- Ga7PBi6 in I-4m2: DFT-r2SCAN lowest ω_opt(Γ) (< 0 if imaginary) 27.63 cm-1
- NbCu3Se3Te in R3m: DFT-PBEsol lowest ω_opt(Γ) (< 0 if imaginary) 71.22 cm-1, relative permittivity εr (electronic contribution, averaged over directions) 8.637, n∞ (orientational average) 2.939
- Al4GaAsSb4 in R3m, +1.5% biaxial strain in the (0001) plane: DFT-PBEsol lowest ω_opt(Γ) (< 0 if imaginary) 36.52 cm-1
- Al4CuPd2 in P4/mmm: DFT-PBEsol lowest ω_opt(Γ) (< 0 if imaginary) 99.35 cm-1, phonon-induced electrical resistivity parallel to the basal plane at 300 K 7.262 micro-ohm cm, c-axis electron-phonon resistivity at 300 K 8.718 micro-ohm cm, electron-phonon coupling constant λ 0.361, electron mean free path at 300 K 13.45 nm